Calculated properties

## Co2Ni2SiGe3 (space group Pm)
DFT-PBE results
heat of formation: -0.3 eV atom⁻¹